Computed values

orthorhombic BaAg3Al5 (space group Cmcm) by r2SCAN -> E_f -0.20 eV atom⁻¹
tetragonal LaOTeSe2 (space group P4/nmm) by r2SCAN+rVV10 -> bulk elastic modulus 68 GPa
hexagonal BaSn3 (space group P6_3/mmc), (0001) face by r2SCAN -> workfunction 3.51 eV
cubic SnV2O7 (space group Pa-3) by r2SCAN -> modulus of rigidity (G) 32 GPa, Young's modulus E 83 GPa
hexagonal ordered W0.75Mo0.25Se2 (space group P-6m2), point defect Si(Se) by the study of a defect (r2SCAN+rVV10, against HSE06's band edges) -> ΔH_f of the defect at E_F = E_VBM + E_g/2 in its most favorable growth limit 2.23 eV
monoclinic Mo9O26 (space group P2/c) by HSE06 -> theoretical E_gap 0.08 eV
monoclinic Nb2Te3 (space group C2/m), point defect O(i) by r2SCAN+rVV10 -> binding energy for single-O insertion 1.65 eV, volume change on inserting one O atom 12.4 Å3, O-induced change in net cell magnetic moment (one atom added) 0.00 Bohr magnetons
tetragonal Co4Ni15Ge (space group P4/mmm), point defect Ne(i) by r2SCAN -> volume change on inserting one Ne atom 20.2 Å3, Ne-induced change in net cell magnetic moment (one atom added) -0.15 Bohr magnetons
Rh2Sn (space group Pnma) by PBEsol -> modulus of rigidity (G) 62 GPa, Young's modulus E 169 GPa
rhombohedral In4SnSe8 (space group R3m) by a fit to the RPA's screening (on r2SCAN's bands) -> screening wave vector 1.21 Å⁻¹
monoclinic Ce4Te3S4 (space group C2) by r2SCAN+rVV10 -> theoretical E_gap 0.00 eV
rhombohedral NaSr3NbO6 (space group R-3c) by r2SCAN -> magnetic moment 0.00 μ_B/atom